DFT results

[hybrid DFT (HSE06)] zinc-blende gallium(III) phosphide, Ni interstitial defect (remark: a lower state may be missing; less sure for a partly filled d or f shell; this method missed its lab check): transition level above valence band (+1/0) = 0.73 eV, transition level below conduction band (+1/0) = 1.53 eV
[hybrid DFT (HSE06)] α-quartz SiO2 [P3221], interstitial H next to interstitial O, net spin 1 μB at charge 0 and 0 μB at charge -1, in a metastable form at charge -1: transition level above valence band (0/-1) = 2.96 eV, transition level below conduction band (0/-1) = 4.86 eV
[hybrid DFT (HSE06)] interstitial Cu atom located within the sheet of suspended monolayer InSe (remark: depends on the cell's size; the same atoms are lower as another defect; a charge is only barely stable; such values missed their lab check): transition level above valence band (0/-1) = 2.19 eV, transition level below conduction band (0/-1) = 0.08 eV, transition level relative to the vacuum level (0/-1) = -4.25 eV
[hybrid DFT (HSE06)] Se_Pd in free-standing monolayer penta-PdSe₂ (remark: such values missed their lab check): transition level above valence band (+1/0) = -0.09 eV, transition level below conduction band (+1/0) = 2.30 eV, transition level relative to the vacuum level (+1/0) = -6.07 eV, transition level above valence band (0/-1) = 2.44 eV, transition level below conduction band (0/-1) = -0.22 eV, transition level relative to the vacuum level (0/-1) = -3.54 eV
[HSE06 + a hydrogenic model with r²SCAN's band mass] rutile germanium oxide [P4₂/mnm, No. 136], Li interstitial defect (remark: a lower state may be missing; the host's gap may be too narrow; this method missed its lab check): transition level above valence band (+1/0) = 3.78 eV, transition level below conduction band (+1/0) = 0.02 eV
[hybrid DFT (HSE06)] calcium fluoride [Fm3̄m, No. 225], As substituting for F (remark: the host's gap may be too narrow): transition level above valence band (-1/-2) = 7.05 eV, transition level below conduction band (-1/-2) = 2.39 eV
[hybrid DFT (HSE06)] cubic Y2O3 [Ia-3], Ga on Y's site, on the 8a site with 6 O neighbours at a mean 2.28 Å (remark: the host's gap may be too narrow): transition level above valence band (0/-2) = 4.62 eV, transition level below conduction band (0/-2) = 1.03 eV
[r²SCAN+rVV10] 2N_S (adjacent sites, opposite S planes) in freestanding 1L 2H-WS₂ (remark: such values missed their lab check): transition level above valence band (0/-1) = 1.12 eV, transition level below conduction band (0/-1) = 0.85 eV, transition level relative to the vacuum level (0/-1) = -4.83 eV, transition level above valence band (-1/-2) = 1.91 eV, transition level below conduction band (-1/-2) = 0.06 eV, transition level relative to the vacuum level (-1/-2) = -4.04 eV
[hybrid DFT (HSE06)] Se on Zr's site in free-standing monolayer 1T-ZrSe2 (remark: such values missed their lab check): transition level above valence band (0/-2) = 1.29 eV, transition level below conduction band (0/-2) = -0.08 eV, transition level relative to the vacuum level (0/-2) = -4.89 eV
[PBEsol on r²SCAN geometries] excess Cd atom dissolved in fluorosilicate glass (SiOF) at 7% F, most stable site in each amorphous cell, cell-averaged (remark: not checked against measurements; the glass is a bond-switching model): transition level above valence band (+2/+1) = 1.63 eV, transition level above valence band (+1/0) = 2.14 eV
[r²SCAN with HSE06 band edges] fluorite cerium(IV) oxide, Ru interstitial defect (remark: a lower state may be missing; less sure for a partly filled d or f shell; r2SCAN misplaces the host's 4f levels; a charge may not be stable; the host's gap may be too narrow): transition level above valence band (+3/+2) = 2.21 eV, transition level below conduction band (+3/+2) = 1.41 eV
[r²SCAN+rVV10] a vacancy of Sn in free-standing monolayer SnS (puckered) (remark: such values missed their lab check): transition level above valence band (0/-2) = 0.83 eV, transition level below conduction band (0/-2) = 1.04 eV, transition level relative to the vacuum level (0/-2) = -4.12 eV